Simulation summary

* amorphous InGaZnO4, O atom (neighbours Ga at 1.88 Å (which has 5 O), Zn at 2.08 Å (4 O), In at 2.12 Å (5 O), Zn at 2.44 Å (5 O)), defect-free, quenched sample 7: r2SCAN ΔSCF (remark: not checked against measurements; a learned potential made the glass) O 1s core-level binding energy shift relative to the O average in the defect-free film -0.37 eV